DFT results

hybrid DFT (HSE06) run on ordered AlAs0.4Sb0.6 (#8), Bi substitutional on Sb (Bi_Sb) (site 2 of 2), 1 in 9 finished: calculated widest gap near the Fermi level = 1.281 eV, calculated gap between filled and empty levels = 1.281 eV